Computed values

| compound | symmetry | system | theory | remark | mean electron effective mass [m_e] |
|---|---|---|---|---|---|
| Ge2N2O | Cmc21 | - | DFT (PBE) | - | 0.31 |
| SnSiO4 | F-43m | - | revPBE | - | 0.45 |
| Hf3TiO8 | Amm2 | on the lattice of Hf3ZrO8 | DFT (PBEsol) | doubtful | 2.58 |
| Cd2Zn6S6TeSe | Pm | +3% biaxial strain in the (100) plane | DFT-LDA | - | 0.10 |
| WMoS2Se2 | P3m1 | at 1 GPa | PBE+D3(BJ) | - | 0.52 |
| Al2Ga6Te3Se3S2 | Pm | at 1.5 GPa | GLLB-SC | - | 0.54 |
| PbSnO3 | Amm2 | - | r2SCAN meta-GGA | - | 0.28 |
| Y3AlN4 | Pm | - | optB86b-vdW | - | 0.34 |